MACE-MPA-0 (machine-learned potential) run on Ni3Ag3Sn2 (space group Pmm2), +1.6% uniaxial strain along [001], other dimensions held finished: E(ε) − E(0) = 1.179 meV per atom, longitudinal stress in uniaxial tension (+) or compression (−) = 1.420 GPa
EDIP (force field) run on 8H-silicon carbide, under biaxial strain of +1.5% in the (10-10) plane finished: E(ε) − E(0) = 6.982 meV per atom, average in-plane stress (σ_xx + σ_yy)/2 (tensile > 0) = 7.057 GPa